Calculated properties

ZrTi3MoC4 in Cm by DFT-r2SCAN -> volume 11.9 Å³/atom